Computed values

Q: What does DFT (r2SCAN) give for platinum dialuminide (110) (space group No. 225) (fluorite-type structure, 16.7 Å slab, relaxed in the 1×1 cell, cut between atomic planes 2.09 Å apart, with Pt and Al outermost on both sides, for the Pt atom 1.97 Å below the outermost atom)?
A: The atomic displacement along the outward surface normal from the bulk-truncated position is 0.05 angstrom, the in-plane displacement from the bulk position is 0.00 angstrom, the q_Bader is -3.92 e and the minimum Pt-Al distance is 2.5 angstrom.

Task: estimate the LAK on r2SCAN geometries result for a Ga atom (bonded to 4 O; 3.54 Å from the defect) at an O vacancy holding one H (charge +1; as H on metal; the missing O was bonded to 3 In; nearest metals In at 2.0 Å, In at 2.2 Å, In at 2.5 Å, Ga at 3.4 Å and In at 3.4 Å) in a-InGaO (In:Ga = 1:1) (remark: such values missed their lab check; a learned potential made the glass).
Answer: ⁷¹Ga QCC (C_Q) 27.5 MHz

Task: estimate the DFT (PBEsol) result for the asymmetric 25.3° tilt grain boundary about [0001], (1 -1 0 0)/(7 -4 -3 0) in hcp Ru (remark: not checked against measurements).
Answer: EGB 2.21 J/m^2

Q: What does scalar-relativistic r2SCAN give for an isolated pair of neutral P and Ar atoms (lowest electronic state found, spin-unrestricted)?
A: The ⟨S²⟩(R = 1.6 Å) is 0.76, the ⟨S²⟩(R = 1.8 Å) is 0.76, the ⟨S²⟩(R = 2 Å) is 0.76, the ⟨S²⟩(R = 2.2 Å) is 0.76, the ⟨S²⟩(R = 2.4 Å) is 3.75 and the ⟨S²⟩(R = 2.6 Å) is 3.75.

Task: estimate the PBEsol on r2SCAN geometries result for one impact of a neutral 25 eV Ar atom on restructured variant of non-crystalline Si3N4 carrying both NH and F (incident along the normal, aimed at a point 0.1 Å from the highest Si atom, on a line that passes 0.69 Å from F 0.6 Å above the top and 0.10 Å from Si 0.8 Å below the top, slab at 0 K) (remark: not checked against measurements; one trajectory, not a mean; a learned potential made the glass).
Answer: lasting change in total energy on going from the undisturbed target and free incident particle to the relaxed target plus any departed particles at rest 3.37 eV

Task: estimate the DFT (r2SCAN) result for a Zn atom (bonded to 4 O at 1.87 to 2.07 Å) in a-InZnO (In:Zn = 1:3) (defect-free, quenched sample 4) (remark: such values missed their lab check; a learned potential made the glass).
Answer: ⁶⁷Zn quadrupole coupling constant (C_Q) -22.1 MHz and quadrupolar asymmetry 0.88

Task: estimate the rev-vdW-DF2 result for the band of the umbrella of SiH3 bonded to Ge (one mode per cell) at the reacting site before the step SiH3* → SiH* + H2(g) (at two bonded surface atoms (Ge-SiH3 and Ge-H)) on otherwise H-covered Si(110) (1.3 nm² cell) (remark: not checked against measurements).
Answer: infrared intensity per cell for polarization perpendicular to the surface 110 km/mol

Task: estimate the ωB97X-D3(BJ) result for the gas-phase protolysis MoF6 + CH3OH → Mo(CH3O)F5 + HF.
Answer: activation entropy at 298 K and 1 bar relative to the separated reactants on the singlet surface -164.1 J/(mol K) and zero-point energy correction to the activation enthalpy from separated reactants (singlet pathway) 0.6 kJ mol⁻¹

Q: What does r2SCAN+rVV10 give for Hf-site co-substituted SrHfO3 perovskite (1 Y + 1 Ta, 8-f.u. cell) (lowest arrangement found, stress-free, space group P-1) (remark: not checked against measurements)?
A: The average Sr bond length is 2.676 angstrom, the length of the shortest bond to any strontium atom is 2.436 angstrom, the Sr-site ECoN is 7.9, the greatest distance of any Sr atom from its ideal site is 0.21 angstrom, the average Hf bond length is 2.080 angstrom and the length of the shortest bond to any hafnium atom is 2.030 angstrom.

Q: What does optB88-vdW//rev-vdW-DF2 give for the decomposition of adsorbed SiCl3N(C(CH3)(NCH(CH3)2))(CH(CH3)2) to adsorbed SiCl2N(C(CH3)(NCH(CH3)2))(CH(CH3)2) and an adsorbed chlorine atom on the silicon-terminated (111) surface of NiSi2 (remark: the same calculation in rev-vdW-DF2 missed its lab check; the saddle is mainly another motion than the bond's breaking)?
A: The Ea,app (from the gas-phase reactant) is 0.13 eV.

Task: estimate the DFT (PBEsol) result for perovskite CaTiO3 with 4 Sn for Ti in 8 formula units (one quasi-random cell, stress-free, space group P1, pseudocubic axes a ≤ b ≤ c) (remark: not checked against measurements).
Answer: a 3.865 angstrom, lattice parameter b 3.891 angstrom, cell length c 3.892 angstrom, formula-unit volume 58.52 Å3, mean octahedron–anion–octahedron bond angle 149.1 ° and largest cell-angle deviation Δθ_max from 90° 1.6 °

Task: estimate the ωB97M-V//ωB97X-D3(BJ) result for the gas-phase dissociation CoClBr⁻ → CoCl + Br⁻ (remark: not checked against measurements).
Answer: fragmentation energy at 0 K 2.88 eV